Formula, Space group, System, Method, Result
Ni15S32, R-3, "double counting: fixed, kelvin: 600", "PBEsol+DMFT at 600 K with a fixed double counting, paramagnetic", paramagnetic DMFT band gap 0.0 eV; DMFT mass renormalization 1.80; Sommerfeld coefficient γ per formula unit from DMFT 148.0 mJ/(mol K²); maximum persistent local magnetic moment along one axis in the paramagnetic state (DMFT) 0.50 μB; maximum DMFT instantaneous local moment √⟨m_z²⟩ 1.14 μB
NbV2C, Cmcm, -, "PBEsol+DMFT at 600 K with a fixed double counting, paramagnetic", paramagnetic DMFT band gap 0.0 eV; DMFT mass renormalization 1.19; Sommerfeld coefficient γ per formula unit from DMFT 5.6 mJ/(mol K²); maximum DMFT instantaneous local moment √⟨m_z²⟩ 1.79 μB; maximum persistent local magnetic moment along one axis in the paramagnetic state (DMFT) 0.12 μB
Ti2Nb7WSe16, P-6m2, "double counting: fixed, bands: pbesol, kelvin: 600", "PBEsol+DMFT at 600 K with a fixed double counting, paramagnetic", paramagnetic DMFT band gap 0.0 eV; DMFT mass renormalization 2.49; Sommerfeld coefficient γ per formula unit from DMFT 159.1 mJ/(mol K²); maximum persistent local magnetic moment along one axis in the paramagnetic state (DMFT) 0.88 μB; maximum DMFT instantaneous local moment √⟨m_z²⟩ 1.69 μB
ScTi4Co3Pd12, R3m, "double counting: fixed, bands: pbesol, kelvin: 600", "PBEsol+DMFT at 600 K with a fixed double counting, paramagnetic", paramagnetic DMFT band gap 0.0 eV; DMFT mass renormalization 1.93; Sommerfeld coefficient γ per formula unit from DMFT 93.3 mJ/(mol K²); maximum persistent local magnetic moment along one axis in the paramagnetic state (DMFT) 0.80 μB; maximum DMFT instantaneous local moment √⟨m_z²⟩ 1.62 μB